DFT results

With RPBE//rev-vdW-DF2, we obtain for SiH₃SiH₂ on Si-terminated tetragonal MoSi₂(112) with 4.8 preadsorbed Cl atoms per nm² (lateral cell area: 1.24 nm²) (remark: the same calculation in rev-vdW-DF2 missed its lab check on clean surfaces; the surface itself rearranges; the layer rearranges into a higher form than its reference, and a lower one may exist) a formation energy referenced to gas-phase SiH₄ and H₂ of 0.79 eV and an E_ads − E_ads(clean surface), positive if weaker of 1.16 eV.
With rev-vdW-DF2, we obtain for C₂H₅ adsorbed on Rh(111) precovered with hexafluoroacetylacetonate at 1.3 per nm² (1.57 nm² cell, hfac: hexafluoroacetylacetonate) (remark: this method missed its lab check on clean surfaces) a formation energy referenced to gas-phase CH₄ and H₂ of 0.77 eV.